First-principles data

hexagonal Mg5Li [P-62m, no. 189] was studied in LAK, where its formation energy per atom equals 0.0 eV/atom.

trigonal Sn2GeS3Se3 [P3m1, no. 156] was studied in DFT (LDA), where its formation energy per atom equals -0.3 eV/atom.

tetragonal TaRh2Al [P4/mmm, no. 123] was studied in r²SCAN+rVV10+SOC, where its formation energy per atom equals -0.9 eV/atom.

tetragonal Cs4RbCuO2Se [P4/mmm, no. 123] was studied in DFT (LDA) (remark: doubtful: it includes the strain energy of another functional's geometry), where its formation energy per atom equals -1.2 eV/atom.